Relaxed structures from a DFT study of a Si vacancy near the interface of Si3N4 on Si(001)

They can include metastable forms and reference structures, such as a clean host or a free molecule. Learned potentials proposed many of the starting structures, and made any amorphous part.

A periodic cell (H36N144Si325, charge +2), relaxed in HSE06:
505
Lattice="11.5491 11.5491 0 -11.5491 11.5491 0 0.5542 0.4135 28.1478" pbc="T T T"
Si -4.995 8.938 0.03
Si 6.555 8.937 0.031
N -4.678 15.076 0.046
N 6.87 15.077 0.048
N -0.13 5.003 0.118
N -5.006 10.626 0.126
N 6.546 10.625 0.125
N -0.133 16.552 0.118
H 0.086 5.983 0.25
H 0.084 17.531 0.251
N -7.504 15.491 0.47
N 4.043 15.491 0.474
N -7.4 11.764 0.574
N 4.152 11.763 0.578
Si -1.844 11.997 0.804
Si 9.706 11.996 0.807
Si -1.621 4.543 0.982
Si -1.836 8.469 0.963
Si -1.624 16.093 0.981
Si -1.835 20.018 0.964
Si 2.491 3.459 1.146
Si 2.489 15.008 1.15
Si -9.006 11.514 1.239
Si 2.545 11.513 1.241
Si -5.906 15.347 1.22
Si 5.642 15.346 1.222
Si 2.818 7.716 1.357
Si -5.916 11.4 1.414
Si 5.638 11.401 1.415
Si 2.815 19.263 1.357
Si -6.339 7.824 1.558
Si 5.212 7.827 1.561
Si -1.588 2.359 2.223
Si -1.589 13.909 2.22
Si 2.126 5.653 2.357
Si -1.779 6.383 2.374
Si 2.125 17.201 2.361
Si -1.779 17.931 2.375
Si -5.667 5.802 2.523
Si -1.923 10.199 2.488
Si 9.629 10.195 2.493
Si -5.666 17.351 2.523
Si -9.39 9.632 2.592
Si 2.165 9.633 2.593
Si -5.564 13.455 2.579
Si 5.984 13.456 2.583
Si -9.281 13.35 2.708
Si 2.267 13.349 2.71
Si -5.847 9.665 2.943
Si 5.714 9.671 2.942
Si 0.18 6.047 3.706
Si -3.52 13.701 3.727
Si 8.03 13.699 3.73
Si 0.179 17.595 3.71
Si 0.198 2.14 3.791
Si -3.674 6.043 3.777
Si 0.093 9.877 3.772
Si 0.197 13.692 3.79
Si -3.673 17.592 3.778
Si 0.094 21.418 3.781
Si 3.963 5.766 3.902
Si 3.964 17.312 3.904
Si -3.733 9.841 3.956
Si 7.823 9.836 3.966
Si -7.406 13.467 4.064
Si 4.139 13.469 4.069
Si -7.722 9.716 4.244
Si 3.841 9.726 4.239
Si -3.627 4.07 5.121
Si 0.174 4.101 5.114
Si 0.159 7.922 5.146
Si -3.626 15.618 5.12
Si 0.174 15.649 5.118
Si 0.157 0.215 5.199
Si -3.705 7.881 5.247
Si -3.665 11.811 5.228
Si 0.157 11.769 5.197
Si 7.888 11.809 5.234
Si 0.16 19.459 5.159
Si 3.948 7.692 5.342
Si 7.852 7.871 5.256
Si -7.508 15.465 5.31
Si 4.038 15.466 5.316
Si 3.928 19.228 5.354
Si -7.553 11.659 5.506
Si 3.997 11.663 5.512
Si -1.728 4.046 6.52
Si -1.73 15.599 6.523
Si 2.054 4.021 6.565
Si -5.622 7.831 6.614
Si -1.749 7.846 6.557
Si 2.003 7.847 6.626
Si 5.936 7.817 6.622
Si -1.749 11.723 6.601
Si 9.803 11.717 6.608
Si -5.533 15.572 6.566
Si 2.049 15.574 6.577
Si 6.014 15.57 6.566
Si -1.744 19.39 6.575
Si -9.548 11.737 6.696
Si -5.541 11.729 6.692
Si 6.008 11.724 6.694
Si 1.996 11.752 6.702
Si 1.991 19.361 6.658
Si -1.747 2.14 7.922
Si -1.748 5.938 7.941
Si -1.753 13.691 7.919
Si 2.024 2.142 7.988
Si -5.596 5.921 7.965
Si 2.044 5.926 7.958
Si 5.972 9.742 7.981
Si -5.588 9.758 7.989
Si -1.752 9.765 7.952
Si 2.057 9.776 7.994
Si -5.588 13.69 7.985
Si 2.026 13.703 8.002
Si 5.971 13.688 7.987
Si 2.003 17.435 8.024
Si -5.575 17.452 7.988
Si -1.747 17.473 7.964
Si -1.748 21.305 7.962
Si 2.055 21.303 7.988
Si -3.675 5.93 9.315
Si 0.153 5.913 9.336
Si 3.997 5.955 9.281
Si -7.54 9.769 9.315
Si 4.018 9.763 9.307
Si -7.557 13.7 9.294
Si -3.65 13.714 9.317
Si 3.999 13.702 9.299
Si 7.902 13.688 9.323
Si 3.992 17.5 9.29
Si 0.125 2.132 9.354
Si -3.657 9.714 9.35
Si 0.134 9.72 9.372
Si 7.882 9.725 9.351
Si 0.11 13.708 9.36
Si 0.093 17.398 9.438
Si -3.65 17.465 9.358
Si 0.157 21.271 9.367
Si -7.544 11.734 10.594
Si 4.03 11.726 10.584
Si 7.894 11.722 10.61
Si 11.709 11.707 10.635
Si -3.7 11.759 10.603
Si 0.193 11.756 10.64
Si 0.15 4.045 10.745
Si 3.963 4.072 10.667
Si -3.691 7.801 10.747
Si 4.014 7.838 10.699
Si 3.976 15.619 10.68
Si 7.862 15.602 10.723
Si 4.005 19.389 10.702
Si 0.178 7.796 10.755
Si -3.684 15.573 10.787
Si 0.163 19.337 10.767
Si -3.681 19.352 10.754
Si 0.038 15.493 10.908
Si -1.763 11.442 11.846
Si -5.621 11.776 11.938
Si 5.951 11.764 11.924
Si 9.796 11.644 11.978
Si -9.448 11.749 11.96
Si 2.131 11.722 11.956
Si -5.684 15.648 12.031
Si 5.89 15.633 12.05
Si -1.766 4.052 12.093
Si 2.094 4.076 12.096
Si -1.759 7.74 12.092
Si -5.643 7.821 12.102
Si 2.122 7.813 12.121
Si 5.913 7.824 12.104
Si 2.084 15.642 12.1
Si -1.763 19.284 12.121
Si 2.113 19.375 12.125
Si -1.919 15.379 12.395
Si 2.091 9.835 13.329
Si -5.571 9.865 13.267
Si 5.986 9.864 13.276
Si 2.198 13.65 13.294
Si 9.814 13.589 13.271
Si -9.374 13.652 13.345
Si -5.599 13.704 13.295
Si 5.883 13.67 13.307
Si 2.074 21.401 13.331
Si -1.753 9.705 13.393
Si -1.754 21.274 13.367
Si -1.75 5.895 13.601
Si 2.138 5.923 13.604
Si 5.874 5.916 13.565
Si -1.779 17.422 13.643
Si 2.138 17.486 13.611
Si 5.877 17.46 13.566
Si -3.433 13.768 14.226
Si 7.854 13.573 14.541
Si 0.201 2.025 14.595
Si -7.498 10.022 14.563
Si 4.06 10.01 14.568
Si 7.864 9.741 14.686
Si -3.696 9.775 14.676
Si 0.184 9.761 14.709
Si 0.367 13.591 14.681
Si 0.162 21.33 14.716
Si 4.035 13.746 14.822
Si -7.474 13.755 14.786
Si -3.738 5.85 14.918
Si 0.212 5.918 14.985
Si -3.758 17.423 14.951
Si 0.211 17.506 14.986
Si 4.023 5.925 15.113
Si 4.025 17.483 15.118
Si -3.603 11.884 15.728
Si 7.86 11.724 15.928
Si -7.429 8.229 15.974
Si 4.12 8.217 15.976
Si 0.062 11.723 15.989
Si 11.657 11.73 16.019
Si -3.642 15.286 16.008
Si 0.18 3.789 16.097
Si -3.766 7.88 16.132
Si -7.52 11.839 16.102
Si 4.036 11.817 16.116
Si 7.874 15.297 16.082
Si 0.17 15.383 16.085
Si 7.771 7.89 16.168
Si 0.288 7.97 16.249
Si 0.29 19.546 16.258
Si -7.536 15.366 16.563
Si 4.01 15.376 16.576
H -1.924 9.819 17.103
H 9.624 9.818 17.117
Si -1.742 3.154 17.284
Si -1.804 8.33 17.3
Si -5.46 11.775 17.282
Si -1.866 12.248 17.255
Si 9.699 12.233 17.282
Si -1.737 14.712 17.27
Si -1.803 19.879 17.317
Si -5.62 8.563 17.428
Si 2.352 8.679 17.384
Si 6.045 11.708 17.397
Si -9.539 11.796 17.398
Si 2.028 11.799 17.392
Si 2.362 20.242 17.397
Si 5.903 8.541 17.472
Si -5.351 14.768 17.61
Si 1.823 3.312 17.731
Si 6.186 14.767 17.655
Si 1.842 14.852 17.741
N -5.31 10.199 18.014
N 6.074 10.142 18.181
N 2.084 10.258 18.227
N -9.422 10.257 18.252
N -5.223 13.116 18.409
N 1.647 1.648 18.47
N 2.774 7.441 18.535
N 6.284 13.108 18.454
N 1.642 13.189 18.454
N 2.779 18.987 18.533
N 5.65 7.387 18.738
H -4.587 10.167 18.741
H 6.389 6.695 18.822
N -5.908 7.484 18.76
N -1.731 3.996 18.867
N 1.349 4.526 18.932
H 0.045 7.196 18.874
H 6.794 10.1 18.911
N -1.725 15.547 18.851
N -4.873 15.886 18.903
N 6.663 15.882 18.942
N 1.35 16.066 18.928
H 0.051 18.747 18.871
H -5.09 6.968 19.063
N 4.027 5.101 19.411
Si 4.179 6.835 19.405
N -0.41 9.887 19.417
Si -1.613 11.147 19.377
Si 9.951 11.156 19.398
N 4.037 16.666 19.419
Si 4.187 18.406 19.408
N -0.397 21.44 19.426
Si 1.363 7.335 19.528
Si 1.367 18.892 19.527
Si -1.718 8.714 19.612
Si -1.709 20.271 19.623
Si -3.309 4.068 19.669
Si -3.306 15.621 19.654
Si -0.205 4.247 19.756
Si 1.247 10.153 19.782
Si -0.204 15.793 19.753
Si 1.262 21.706 19.787
Si 0.806 1.372 20.043
Si 0.796 12.914 20.037
N -2.784 10.078 20.106
N 8.778 10.083 20.126
N -0.866 12.429 20.16
N 10.697 12.425 20.204
Si -5.115 13.244 20.191
Si 6.427 13.252 20.221
Si -6.164 15.852 20.157
Si 5.385 15.862 20.185
Si 2.485 4.896 20.254
Si 2.491 16.456 20.253
H -1.483 13.201 20.385
H 10.077 13.199 20.416
N 1.646 8.735 20.531
N 1.651 20.285 20.536
N -3.709 14.179 20.589
N 7.839 14.177 20.61
N 0.52 14.469 20.644
N 0.524 2.93 20.651
N -6.429 14.254 20.665
N 5.116 14.266 20.7
N 1.752 6.334 20.804
N -9.934 11.541 20.797
N 1.605 11.539 20.79
N 1.749 17.885 20.802
H -7.539 10.248 20.883
H 4.016 10.262 20.876
N -2.244 7.766 20.978
H -5.399 8.71 21.01
H 6.144 8.673 21.046
N -2.237 19.315 20.985
N -3.142 5.053 21.08
N -3.136 16.6 21.067
N 4.159 7.169 21.174
N 4.159 18.721 21.181
N -0.588 5.064 21.263
N -0.587 16.607 21.259
Si 2.584 7.724 21.523
N -5.539 12.124 21.485
N 6.003 12.125 21.503
Si 2.582 19.273 21.527
H -5.005 5.786 21.618
Si -3.182 9.227 21.597
Si 8.368 9.225 21.603
N -5.755 16.653 21.63
H -5.007 17.329 21.582
Si -1.939 6.153 21.685
N -4.906 9.243 21.722
N 6.642 9.242 21.726
N 5.791 16.663 21.657
Si -1.938 17.703 21.681
N 3.11 4.375 21.796
N 3.105 15.93 21.798
N -7.54 10.412 21.889
N 4.004 10.411 21.884
Si -0.286 3.485 22.04
Si -0.289 15.029 22.035
Si -3.227 15.139 21.976
Si 8.321 15.141 21.99
Si -6.646 13.352 22.138
Si 4.3 5.698 22.198
Si -8.879 11.484 22.229
Si 2.666 11.482 22.228
Si 4.897 13.351 22.158
Si 4.294 17.255 22.209
Si -5.829 10.59 22.288
Si 5.717 10.586 22.293
N -8.36 13.134 22.344
N 3.18 13.133 22.349
N -1.75 2.769 22.37
N -1.752 14.307 22.357
H 0.054 8.752 22.495
H 0.055 20.303 22.497
Si 2.519 3.112 22.825
H -0.52 11.561 22.812
H 11.025 11.575 22.811
Si 2.517 14.664 22.826
N -0.237 7.951 23.041
N -0.235 19.503 23.046
N 2.413 8.084 23.106
N 2.414 19.632 23.11
N 0.837 3.047 23.21
N -2.565 9.544 23.223
N 8.982 9.542 23.23
N 0.834 14.598 23.207
N -2.262 6.421 23.414
N -2.259 17.967 23.411
N -3.531 15.358 23.684
N 8.015 15.357 23.697
Si -1.725 8.084 23.826
N 2.097 10.848 23.794
N -9.449 10.85 23.796
N -0.654 11.528 23.819
N 10.895 11.531 23.818
N -6.097 13.579 23.804
N 5.446 13.577 23.818
Si -1.724 19.633 23.827
N 4.235 5.938 23.903
Si 1.113 7.426 23.932
N -3.316 12.494 23.864
N 8.233 12.495 23.868
Si -2.427 13.96 23.889
Si 9.123 13.96 23.898
N 4.227 17.492 23.914
Si 1.114 18.978 23.937
N -5.48 10.823 23.998
N 6.066 10.822 24.003
N 1.378 5.787 24.097
N 1.373 17.338 24.102
H 4.43 7.929 24.244
Si -2.315 11.08 24.186
Si 9.235 11.081 24.188
H 4.431 19.478 24.244
Si 2.667 9.257 24.306
Si 2.67 20.808 24.307
N 3.092 3.522 24.366
Si -4.952 12.43 24.445
N 3.089 15.072 24.369
Si -3.15 5.323 24.479
H 0.623 5.274 24.543
Si 6.596 12.428 24.45
H 0.616 16.826 24.544
Si -3.148 16.871 24.473
Si 2.845 5.196 24.743
N -7.247 8.834 24.684
N 4.299 8.833 24.685
Si 0.455 2.753 24.837
Si 0.805 11.547 24.775
Si 0.455 14.302 24.835
Si 2.839 16.746 24.75
Si 0.805 23.097 24.773
N -4.502 6.287 24.892
N -4.498 17.836 24.888
Si 5.501 5.633 25.015
Si 5.497 17.183 25.021
N -1.252 2.526 25.061
N -1.252 14.076 25.052
Si -7.076 14.334 25.063
Si 4.469 14.335 25.071
N 1.403 8.445 25.312
Si -5.984 9.771 25.282
Si 5.563 9.769 25.285
N 1.406 19.997 25.317
N 1.304 1.49 25.533
N -1.449 8.404 25.547
N 1.302 13.038 25.534
N -1.448 19.951 25.549
N -6.31 15.681 25.785
N 5.234 15.682 25.791
N 0.409 4.089 25.904
N -2.743 10.832 25.858
N 8.807 10.832 25.86
N 0.408 15.635 25.906
N -2.429 4.884 26.013
N -2.431 16.43 26.008
N 0.348 10.721 26.147
N 0.346 22.271 26.146
Si -1.232 3.726 26.249
N -4.971 12.549 26.189
N 6.578 12.549 26.193
Si -1.234 15.272 26.245
N -4.564 8.832 26.283
N 6.985 8.831 26.284
Si 0.113 9.046 26.252
N -7.617 13.27 26.31
N 3.93 13.27 26.317
Si 0.114 20.596 26.253
Si -4.776 7.065 26.446
Si 6.775 7.064 26.442
Si -2.729 9.221 26.354
Si 8.822 9.221 26.355
N 2.824 5.329 26.485
N -6.789 10.57 26.523
N 4.758 10.569 26.526
N 2.82 16.878 26.492
N 5.199 6.508 26.561
N 5.196 18.059 26.567
Si -9.233 13.261 26.942
Si 2.313 13.261 26.945
H -7.512 10.031 26.977
H 4.035 10.03 26.981
Si -3.552 11.928 27.038
Si 7.999 11.928 27.04
Si -6.507 12.172 27.001
Si 5.041 12.171 27.005
Si 4.449 5.052 27.068
Si 4.446 16.603 27.074
Si 1.43 4.566 27.164
Si 1.426 16.114 27.168
H -1.29 3.24 27.629
H -1.296 14.785 27.625
Si -2.963 5.078 27.682
N -3.76 6.577 27.698
Si -2.963 16.626 27.678
N -3.76 18.125 27.695
Si 0.446 11.075 27.825
Si 0.445 22.626 27.824
N 2.075 3.177 27.942
N -2.522 12.862 27.912
N 9.028 12.863 27.916
N 2.071 14.724 27.946
N 0.046 9.254 28.02
N -9.517 11.884 28.001
N 2.032 11.882 28.004
N 0.046 20.805 28.021
H -3.162 7.309 28.069
H 2.988 8.313 28.077
N -2.711 8.993 28.062
N 8.839 8.991 28.063
H -3.787 14.523 28.14
H 7.762 14.524 28.14
H -3.162 18.857 28.067
H 2.985 19.858 28.077
